Q: What does GGA-PBE give for the (100) surface of Hg5S2Se2Te (space group Imm2) (8.7 Å film)?
A: The ionization energy is 5.1 eV.

Task: estimate the r²SCAN result for a neutral S-site vacancy (next to 2 Nb and 1 Re) in a sheet of NbMoReS₆ (supercell of 27 atoms) (remark: doubtful).
Answer: ionization energy 5.8 eV

Q: What does HSE06@PBE give for a free-standing 2D crystal of antimony trisulfide (space group C2/m) (number of layers: 2)?
A: The ionization energy is 6.3 eV.

Task: estimate the GGA-PBEsol result for the (0001) surface of α-quartz SiO2 (space group P3221) (7.3 Å film).
Answer: ionization energy 8.5 eV
When SiO2 (amorphous) is measured, the ionisation energy is 9.4 eV.

Q: What does PBE+D3(BJ) give for a free-standing 2D crystal of ordered WS₁.₇₅Te₀.₂₅ (space group Cm) (1-layer) (remark: doubtful)?
A: The ionization energy is 5.7 eV.

Q: What does HSE06@PBE give for the (11-20) surface of wurtzite GaP (space group P63mc) (7.8 Å film)?
A: The ionization energy is 6.0 eV.
Measurements on GaP (F-43m) find an ionisation energy of 6 eV (approximate).

Task: estimate the GGA-PBE result for wurtzite silver bromide(112̄0) (space group P6₃mc) (17.4 Å thick).
Answer: ionization energy 6.1 eV
As measured, AgBr (Fm-3m) has an ionisation energy of 6 eV (photoemission threshold).

Q: What does r2SCAN+rVV10 give for a thin film exposing the (112̄0) face of ordered Mg₀.₅Zn₀.₅O (film thickness ~8 Å, {110}-oriented with respect to the parent cubic axes)?
A: The ionization energy is 4.9 eV.